Simulation summary

Within r2SCAN+rVV10, MoCl5 adsorbed on bare C54-TiSi2(001) (1.57 nm² cell) (remark: the slab has a lower form) is found to have a d(Mo_ads–Si_surf), shortest of 2.50 Å, a d(Cl_ads–Ti_surf), shortest of 2.34 Å, a d(Cl_ads–Si_surf), shortest of 2.71 Å, a maximum fractional increase in the molecule's Mo-Cl bond length upon adsorption of 15 % and a Bader charge of the adsorbate of -1.87 e.